Simulation summary

We ran an optimally tuned hybrid (PBE-based, with a spin-orbit correction) on magnesium telluride (MgTe) (space group I-43m) and found that its computed energy difference ΔE_g between the smallest direct and fundamental band gaps using the optimally tuned (OT) hybrid is 0.17 eV.

We ran an optimally tuned hybrid (PBE-based) on Sm2MgSnO6 (space group P2_1/c) (remark: 4f levels left out) and found that its computed energy difference ΔE_g between the smallest direct and fundamental band gaps using the optimally tuned (OT) hybrid is 0.00 eV, its tuned percentage of short-range HF exchange is 26.7 % and its second central moment of the Wannier function used in the tuning procedure is 1.19 Å².

When orthorhombic SrPbO3 (space group Pnma) is calculated with an optimally tuned hybrid (PBE-based, with a spin-orbit correction), the computed energy difference ΔE_g between the smallest direct and fundamental band gaps using the optimally tuned (OT) hybrid is 0.00 eV.

When RbK2Na6Sb3 (space group P-3m1) is calculated with an optimally tuned hybrid (PBE-based, with a spin-orbit correction), the computed energy difference ΔE_g between the smallest direct and fundamental band gaps using the optimally tuned (OT) hybrid is 0.00 eV.